Computed values

MoSi2-type AlAu<sub>2</sub> by EAM (force field) → lowest optical phonon frequency at Γ (imaginary shown as negative) 95.27 cm^-1